Simulation summary

Task: estimate the DFT-r2SCAN result for Ru substituting for Rh in Rh (space group Fm-3m) (1 in 27).
Answer: substitution energy -0.05 eV